Simulation summary

Compound & Symmetry & Theory & Mean atomic volume of the MLFF-optimized structure [A^3/atom] & MLIP formation energy (MLIP-relaxed structures) [eV/atom] & Energy relative to competing phases from a machine-learning potential at its own optimized geometries [meV atom⁻¹] \\
\hline
WIrBeB & Amm2, #38 & the learned potential PET-MAD, at its own relaxed structure and not DFT's & 10.57 & -0.261 & 226 \\
Ca2OsH7 & Imm2 & the learned potential PET-MAD, at its own relaxed structure and not DFT's & 10.27 & -0.530 & 109 \\
ZrTiSn & P6$_3$/mmc, #194 & the learned potential PET-MAD, at its own relaxed structure and not DFT's & 20.17 & -0.504 & 20 \\
Cs$_2$Ir$_3$Ge$_3$ & P$\bar{6}$m2, #187 & the learned potential PET-MAD, at its own relaxed structure and not DFT's & 27.36 & -0.244 & 118 \\
CaNbO$_2$N (calcium niobium oxynitride) & Cc, #9 & the learned potential PET-MAD, at its own relaxed structure and not DFT's & 12.73 & -2.528 & 23 \\
CsAu$_4$ & P6$_3$/mmc, #194 & the learned potential PET-MAD, at its own relaxed structure and not DFT's & 35.07 & -0.247 & 6 \\
CaLa3Zn4Te2 & R-3m & the learned potential PET-MAD, at its own relaxed structure and not DFT's & 27.08 & -0.989 & 18 \\
CaRh2SnO6 & C2/m & the learned potential PET-MAD, at its own relaxed structure and not DFT's & 13.30 & -1.682 & 41 \\
NaSr$_4$LaN$_2$ & R$\bar{3}$m, #166 & the learned potential PET-MAD, at its own relaxed structure and not DFT's & 32.62 & -0.581 & 81 \\
Zr$_2$SeI$_2$ & P$\bar{3}$m1, #164 & the learned potential PET-MAD, at its own relaxed structure and not DFT's & 28.52 & -1.148 & 104 \\
Lu$_3$IrAs$_2$ & P$\bar{3}$m1, #164 & the learned potential PET-MAD, at its own relaxed structure and not DFT's & 22.17 & -1.240 & 234 \\
W$_2$MoB$_4$ & Immm, #71 & the learned potential PET-MAD, at its own relaxed structure and not DFT's & 9.66 & -0.351 & 103 \\
ThIrBe & P$\bar{6}$2m, #189 & the learned potential PET-MAD, at its own relaxed structure and not DFT's & 19.26 & -0.641 & 130 \\
CaRhBi & F$\bar{4}$3m, #216 & the learned potential PET-MAD, at its own relaxed structure and not DFT's & 24.51 & -0.484 & 201 \\